DFT results

Mg₃Nb₆O₁₁ (P-3m1), (0001) slab by DFT (PBEsol) => work function 3.29 eV
B₈P₈RuSi₁₅ (C2), (011) slab by DFT (r2SCAN) (remark: may be polar) => surface energy 1.80 J/m²
Ag2CuAsO4 (P1), interstitial Ni by the study of a defect (r²SCAN, against HSE06's band edges) => defect's formation energy in mid-gap, under the growth that favours it 2.23 eV, interstitial's formation energy in mid-gap, from its element 0.36 eV
CdHg₂MgTe₄ (I-42m) by r²SCAN+rVV10 => shear modulus 13 GPa, Young's modulus 36 GPa
Cu₂HfRh (I4/mmm) by r²SCAN+rVV10 => density 12.06 g/cm³, energy above competing phases -7 meV/atom, cohesive energy 5.67 eV/atom, states at Fermi level 0.32 per eV per atom
O₁₃Ti₈ (R-3) by r²SCAN+rVV10 => shear modulus 83 GPa, Young's modulus 217 GPa
SeTe₄Y₅ (I4/m) by r²SCAN+rVV10 => volume 27.9 Å³ per atom
bixbyite In₂O₃ (Ia-3), interstitial bromine atom (Brᵢ) by r²SCAN, against HSE06's band edges => defect's donor level, below the conduction-band bottom 0.44 eV, defect's acceptor level, above the valence-band top 2.16 eV, defect's deepest level, from the nearer band edge 1.10 eV
Sc3Hf2Sb3 (Cmcm) by DFT (r2SCAN) => volume 24.3 Å³ per atom
Co₄Fe₃Si (I4/mmm), (114) slab by DFT (r2SCAN) => adsorption energy of H2O by r2SCAN -0.49 eV, adsorption energy of NH3 by r2SCAN -0.84 eV, adsorption energy of H2O less that of NH3 by r2SCAN 0.342 eV
Ca3Ag5 (P-62m), (11-20) surface by DFT (r2SCAN) => surface energy 0.81 J/m²
HgMg₄S₅ (Cmc2₁) by r²SCAN, without spin-orbit coupling, over all directions => mean electron mass 0.37 electron masses
Al₄NiSi₂Tb₂ (I4/mmm) by DFT (r2SCAN) => density 5.56 g/cm³, states at Fermi level 0.307 per eV per atom
Ga₄Na₂O₇ (P-31m) by TASK => computed excess of the least direct gap over the band gap in TASK 0.03 eV
inverse trirutile Cr₂O₆Te by DFT (r2SCAN) => density 5.81 g/cm³, energy above competing phases -77 meV/atom, cohesive energy 4.81 eV/atom
AgAs₃GeSi (Cm) by hybrid DFT (HSE06) => energy of formation 0.00 eV per atom